Simulation summary

orthorhombic ZnSiN2 (Pna21), B on Si's site; the study of a defect in HSE06 (with r2SCAN's lattice and size correction); donor level below the CBM (HSE06): 3.92 eV; EA − E_VBM of the defect (HSE06): 0.91 eV; HSE06 energy separation between the deepest defect level and the nearest band edge: 0.91 eV
Ge2Si3 (P4_12_12, no. 92), As at the Ge position; a hydrogen-like model (on r2SCAN+rVV10's band mass) (remark: a hydrogen-like estimate); donor level below the CBM (HSE06): 0.03 eV; HSE06 energy separation between the deepest defect level and the nearest band edge: 0.03 eV
Cu2SiSe3 (Cc, no. 9), H in an interstitial position; the study of a defect in HSE06 (with r2SCAN's lattice and size correction); donor level below the CBM (HSE06): 1.06 eV; EA − E_VBM of the defect (HSE06): 0.44 eV; HSE06 energy separation between the deepest defect level and the nearest band edge: 0.44 eV; E_f(H_i⁺, EF = E_VBM) from HSE06 referenced to H2(g): 1.30 eV
LiCuCdGeS4 (Pc, no. 7), S-site vacancy; the study of a defect in HSE06 (with r2SCAN's lattice and size correction); donor level below the CBM (HSE06): 2.21 eV; EA − E_VBM of the defect (HSE06): 2.44 eV; HSE06-calculated depth of the deepest anion vacancy defect level, measured from the nearer of the VBM and CBM: 0.37 eV
copper aluminum telluride (Pna2_1, no. 33), H in an interstitial position; the study of a defect in HSE06 (with r2SCAN's lattice and size correction); donor level below the CBM (HSE06): 1.71 eV; EA − E_VBM of the defect (HSE06): 0.51 eV; HSE06 energy separation between the deepest defect level and the nearest band edge: 0.51 eV; E_f(H_i⁺, EF = E_VBM) from HSE06 referenced to H2(g): 1.45 eV
Ca2HfO4 (Pmc2_1, no. 26), O-site vacancy; the study of a defect in HSE06 (with r2SCAN's lattice and size correction); donor level below the CBM (HSE06): 1.85 eV; HSE06 energy separation between the deepest defect level and the nearest band edge: 2.65 eV
Cu2HfI6 (P2_1/c, no. 14), I-site vacancy; the study of a defect in HSE06 (with r2SCAN+rVV10's lattice and size correction); donor level below the CBM (HSE06): 0.40 eV; HSE06 energy separation between the deepest defect level and the nearest band edge: 0.40 eV
delta-lithium aluminum oxide, O-site vacancy; the study of a defect in HSE06 (on r2SCAN's structures); donor level below the CBM (HSE06): 4.02 eV; EA − E_VBM of the defect (HSE06): 7.68 eV; HSE06 energy separation between the deepest defect level and the nearest band edge: 4.02 eV
chalcopyrite-type BeSiP2, P-site vacancy; the study of a defect in HSE06 (with r2SCAN's lattice and size correction); donor level below the CBM (HSE06): 0.76 eV; EA − E_VBM of the defect (HSE06): 1.71 eV; HSE06-calculated depth of the deepest anion vacancy defect level, measured from the nearer of the VBM and CBM: 0.76 eV
Ba3ScSb3 (Cmce), interstitial H; the study of a defect in HSE06 (with r2SCAN+rVV10's lattice and size correction); donor level below the CBM (HSE06): 0.73 eV; EA − E_VBM of the defect (HSE06): 0.61 eV; HSE06 energy separation between the deepest defect level and the nearest band edge: 0.61 eV; E_f(H_i⁺, EF = E_VBM) from HSE06 referenced to H2(g): 0.61 eV
W3MoS8 (P-6m2, no. 187), H in an interstitial position; the study of a defect in HSE06 (with r2SCAN+rVV10's lattice and size correction); donor level below the CBM (HSE06): 0.43 eV; EA − E_VBM of the defect (HSE06): 1.16 eV; HSE06 energy separation between the deepest defect level and the nearest band edge: 0.43 eV; E_f(H_i⁺, EF = E_VBM) from HSE06 referenced to H2(g): 1.51 eV
GeSeS (P2_1/c, no. 14), S-site vacancy; the study of a defect in HSE06 (with r2SCAN+rVV10's lattice and size correction); donor level below the CBM (HSE06): 2.40 eV; HSE06-calculated depth of the deepest anion vacancy defect level, measured from the nearer of the VBM and CBM: 0.45 eV